First-principles data

Within r²SCAN+rVV10 on r²SCAN geometries, one impact of a neutral 25 eV Cl atom on fluorinated monoclinic HfO2(-111) surface with 18.3 F atoms per nm² (normal incidence at 0 K, aimed 0.1 Å off the highest Hf, the path missing an F 1.8 Å above the top by 0.54 Å and a top-level Hf by 0.10 Å, when the force on the projectile is largest) (remark: not checked against measurements; one trajectory, not a mean) is found to have a potential energy (relative to the slab at rest and the projectile far away) of 9.24 eV.